Computed values

Crystal & Space group & System & Method & Remark & E_f [eV] \\
\hline
Ba2MnO3 & C2/c, #15 & neutral native O interstitial, supercell size: 24 atoms, reference: pure elements & GGA-PBE & not the ground state; doubtful & -2.83 \\
Cd2HgS3 & P3m1, #156 & neutral S vacancy defect (site 2 of 6), supercell size: 36 atoms, reference: pure elements & MACE-MPA-0 (machine-learned potential) & - & 1.58 \\
ordered Mg0.625Hg0.375 & P63/mcm, #193 & neutral Hg vacancy defect, Hg-rich case, periodic cell with 32 atoms & SevenNet-0 (machine-learned potential) & - & 0.85 \\
ordered Sc0.5In0.5N & R-3m, #166 & neutral In on the Sc site, supercell size: 28 atoms, reference: pure elements & MACE-MPA-0 (machine-learned potential) & - & 4.48 \\
alpha-ThSi2-type LaSi2 & I41/amd, #141 & neutral native Si interstitial, La-rich case, periodic cell with 30 atoms & MACE-MPA-0 (machine-learned potential) & - & 4.29 \\
ordered Cd0.5Zn0.5SnO3 & R3, #146 & neutral Cd vacancy defect, supercell size: 40 atoms, reference: pure elements & r²SCAN & - & 6.47 \\
HfZr2CN2 & P3m1 & neutral H interstitial, 24-atom cell, from the pure elements & GGA-PBEsol & doubtful: it includes the strain energy of another functional's geometry & 1.17 \\
Hf4C3N & Pm-3m & neutral C vacancy, 32-atom cell, from the pure elements & revTPSS & doubtful: it includes the strain energy of another functional's geometry & 1.79 \\
wurtzite AlAs & P63mc, #186 & neutral As vacancy defect, As-rich case, periodic cell with 36 atoms & GGA-PBEsol & - & 3.68 \\
Ta2Nb2CN3 & P3m1 & neutral N vacancy (site 1 of 3), 32-atom cell, from the pure elements & PET-OMAD-S (machine-learned potential) & - & 2.47 \\
ordered Sn0.5Ge0.5O2 & Pnc2, #30 & neutral O vacancy defect (next to 2 Ge and 1 Sn), supercell size: 24 atoms, reference: pure elements & MACE-MPA-0 (machine-learned potential) & - & 3.95 \\
ordered Ta0.5Nb0.5C & P4/mmm, #123 & neutral N in an interstitial position, supercell size: 32 atoms, reference: pure elements & DFT-LDA & - & 3.41 \\
ordered SnS0.25Se0.25Te0.5 & P2/m, #10 & neutral S on the Se site, -1.5% biaxial strain in the (001) plane of the ordered structure, 32-atom supercell, referenced to the pure elements & DFT-LDA & - & -0.12 \\
ZnIn6GeN8 & P3m1, #156 & neutral N vacancy defect (site 3 of 4), supercell size: 32 atoms, reference: pure elements & SevenNet-0 (machine-learned potential) & - & 0.95 \\
O3-NaCoO2 & - & neutral O vacancy defect, supercell size: 28 atoms, reference: pure elements & r²SCAN & doubtful: it includes the strain energy of another functional's geometry & 4.39 \\
KPd2O3 & R-3m, #166 & neutral K vacancy defect, supercell size: 24 atoms, reference: pure elements & r²SCAN & - & 3.11 \\
GeSiCSn & P3m1, #156 & neutral Sn vacancy defect (site 2 of 3), supercell size: 36 atoms, reference: pure elements & MACE-MPA-0 (machine-learned potential) & - & -0.98 \\
Li2TiWO6 & R3, #146 & neutral W vacancy defect, supercell size: 40 atoms, reference: pure elements & GGA-PBEsol & doubtful: it includes the strain energy of another functional's geometry & 12.29 \\
ordered TaAs0.5P0.5 & P-6m2, #187 & neutral P vacancy defect, supercell size: 36 atoms, reference: pure elements & r²SCAN+SOC & doubtful: it includes the strain energy of another functional's geometry & 4.79 \\
WMo2VSe8 & P-6m2 & neutral Mo vacancy, 36-atom cell, from the pure elements & MACE-MPA-0 (machine-learned potential) & doubtful: it includes the strain energy of another functional's geometry & 3.51 \\
Zr3Si3N8 & R3 & neutral Cu interstitial, 28-atom cell, from the pure elements & r²SCAN & doubtful: it includes the strain energy of another functional's geometry & 3.65 \\
HgSiCSe & - & neutral Si vacancy defect in a sheet, supercell of 36 atoms at an in-plane biaxial strain of +1.5%, chemical potentials of the pure elements & PET-OMAD-S (machine-learned potential) & - & 0.51 \\
ZnGePAs & R3m, #160 & neutral Zn vacancy defect, supercell size: 28 atoms, reference: pure elements & revPBE+D3(BJ) & - & 2.38 \\
ordered Mg0.5Zn0.5O & Pmc21, #26 & neutral O vacancy defect (site 1 of 2), supercell size: 32 atoms, reference: pure elements & vdW-DF-C09 & doubtful: it includes the strain energy of another functional's geometry & 5.17 \\
ordered Ge0.75Si0.25O2 & Immm, #71 & neutral O vacancy defect (site 3 of 3), supercell size: 36 atoms, reference: pure elements & SevenNet-0 (machine-learned potential) & - & 4.74 \\
ordered Ge0.5Si2.5N4 & I-4, #82 & neutral Si vacancy defect (site 2 of 2), supercell size: 28 atoms, reference: pure elements & GGA-PBE & doubtful: it includes the strain energy of another functional's geometry & 9.83 \\
LaAlO3 & Imma & neutral O vacancy (site 1 of 2), 40-atom cell, from the pure elements & MACE-MPA-0+D3(BJ) (machine-learned potential) & - & 6.34 \\
ordered ZnTe0.5Se0.5 & P-4m2, #115 & neutral Zn on the Te site, supercell size: 32 atoms, reference: pure elements & PET-OMat-S+D3(BJ) (machine-learned potential) & - & 2.75 \\
PtGe2 & Pnnm & neutral Pt-on-Ge antisite, 24-atom cell, Pt-rich & DFT-LDA & doubtful: it includes the strain energy of another functional's geometry & 0.55 \\
ordered GaTe0.5Se0.5 & P-3m1, #164 & neutral Te vacancy defect, supercell size: 32 atoms, reference: pure elements & SevenNet-0+D3(BJ) (machine-learned potential) & - & 1.73 \\
LuSH & P4/nmm, #129 & neutral H vacancy defect, supercell size: 24 atoms, reference: pure elements & RPBE & doubtful: it includes the strain energy of another functional's geometry & 0.97 \\
SnGeSi4 & P-1, #2 & neutral Si on the Ge site, supercell size: 36 atoms, reference: pure elements & GGA-PBE & doubtful: it includes the strain energy of another functional's geometry & -0.03 \\